DFT results

Compound; Symmetry; Case; Theory; Remark; Result
Ti8Ni2CuAg; I4/mmm, No. 139; -; vdW-DF-cx; -; density of states within about 0.4 eV of the Fermi energy 0.785 states/eV per atom
ZnInNO(010) surface; Pmc21, No. 26; film thickness 11.6 Å; DFT-HSE06; -; electron affinity (EA) 4.97 eV
Sc4AsSb3; Cmmm; Sn substituting for Sb (site 2 of 2), 1 in 12; SG4; -; density of states within about 0.4 eV of the Fermi energy 0.257 states/eV per atom
PdCu8; -; (100) thin film, ~12 Å thick ({110} of the parent cubic lattice), outermost Cu replaced by Au; DFT-HSE06; doubtful; work function 4.86 eV
omega-phase titanium; -; -; DFT-HSE06; -; density of states within about 0.4 eV of the Fermi energy 0.631 states/eV per atom
alpha-Sr2VO4(001) surface; I4/mmm, No. 139; film thickness 18.9 Å; DFT-PBEsol; doubtful: differences from other cells or methods may come from unequal k-meshes, smearings or other settings; magnetic moment per atom 0.10 μ_B/atom
BaSrCrO4(010) surface; P21/m, No. 11; film thickness 5.8 Å; DFT-r2SCAN; -; magnetic moment per atom 0.29 μ_B/atom
In3Se2S2; R3m; neutral In interstitial, 28-atom cell; DFT-r2SCAN; -; maximum atomic displacement in the host lattice 2.151 Å